First-principles data

Task: estimate the DD-RSH-CAM result for monoclinic Tl2InN3O6 in #5.
Answer: calculated band gap 3.2 eV

Task: estimate the rev-vdW-DF2 result for Br on the S site in triclinic silver(II) sulfate in #2 (1 in every 6 substituted) (remark: doubtful: it includes the strain energy of another functional's geometry).
Answer: substitution energy 8.0 eV